Computed values

the mercury tin hydride Hg3SnH4 (P-1) was studied in DFT (r2SCAN), where its lightness (L*) equals 81, its redness (a*) equals 11, its b* coordinate in CIELAB colour space equals 2 and its chroma C* equals 11. Within DFT (r2SCAN), the Mg-Ni-Zn compound MgNi3Zn4 (P4/mmm) is found to have a modulus of the zinc nuclear quadrupole coupling e²Qq/h of 3.64 MHz and a maximum zinc nuclear quadrupole resonance (NQR) frequency of 0.993 MHz. the Mg-Ga-Bi compound Mg5Ga4Bi (P4/mmm) was studied in DFT (r2SCAN), where its reflectivity at 450 nm equals 68 %, its reflectivity at 550 nm equals 82 %, its reflectivity at 633 nm equals 93 % and its reflectivity at 650 nm equals 94 %. Within DFT (r2SCAN), the La-Cu-Zn compound LaCuZn (C2/m) is found to have a mean atoms-in-molecules (AIM) basin volume for La of 23.2 Å³, a mean atoms-in-molecules (AIM) basin volume for Cu of 19.4 Å³ and a mean atoms-in-molecules (AIM) basin volume for Zn of 19.8 Å³.